Calculated properties

a single Cr adatom at a close-packed step of Au(100) by RPBE (remark: the same calculation in r2SCAN+rVV10 missed its lab check on metal adatoms) -> adatom binding energy at the foot of the step, relative to the free atom (negative if bound) -2.647 eV
a single Zr adatom at an A step (with a square microfacet) of Rh(111) by RPBE (remark: the same calculation in r2SCAN+rVV10 missed its lab check on metal adatoms) -> adatom binding energy at the foot of the step, relative to the free atom (negative if bound) -7.869 eV
Mn monomer at an A step (square microfacet) on Re(0001) by RPBE (remark: the same calculation in r2SCAN+rVV10 missed its lab check on metal adatoms; functionals disagree on its spin) -> adatom binding energy at the foot of the step, relative to the free atom (negative if bound) -3.625 eV
Ir monomer at an A step (square microfacet) on Ag(111) by PBEsol (remark: the same calculation in r2SCAN+rVV10 missed its lab check on metal adatoms; the adatom is metastable, as it's lower once it enters or rearranges the surface) -> adatom binding energy at the foot of the step, relative to the free atom (negative if bound) -5.285 eV
Ti monomer at an A step (square microfacet) on Pd(111) by PBEsol (remark: the same calculation in r2SCAN+rVV10 missed its lab check on metal adatoms; the adatom is metastable, as it's lower once it enters or rearranges the surface) -> adatom binding energy at the foot of the step, relative to the free atom (negative if bound) -7.967 eV
a single Ta adatom at a close-packed step of Pt(100) by r²SCAN+rVV10 (remark: this method missed its lab check on metal adatoms; the adatom is metastable, as it's lower once it enters or rearranges the surface; the program warned about an electronic state) -> adatom binding energy at the foot of the step, relative to the free atom (negative if bound) -10.097 eV
single zinc adatom at a close-packed step of Nb(110) by RPBE (remark: the same calculation in r2SCAN+rVV10 missed its lab check on metal adatoms; the slab's magnetism may be an artefact) -> adatom binding energy at the foot of the step, relative to the free atom (negative if bound) -1.461 eV
single Hf adatom at an A-type step on Hf(0001) by RPBE (remark: the same calculation in r2SCAN+rVV10 missed its lab check on metal adatoms; the slab's magnetism may be an artefact) -> adatom binding energy at the foot of the step, relative to the free atom (negative if bound) -5.381 eV